Calculated properties

Crystal  Case  Method  Remark  C_Q (e²qQ/h) of ¹⁷O [MHz]
low-density amorphous structure of InGaZnO4 at 5.24 grams per cubic centimetre  O atom (bonded to 1 In, 1 Ga and 1 Zn; 3.79 Å from the defect) at interstitial H (charge -1; as H on metal; nearest metals In at 1.8 Å, In at 1.9 Å, Zn at 2.8 Å, Zn at 3.0 Å and Zn at 3.3 Å)  HSE06 on r²SCAN geometries  such values missed their lab check; a learned potential made the glass; usually not the lowest form at this charge; includes a lasting rearrangement of the glass; the sign means little, as η is near 1  4.93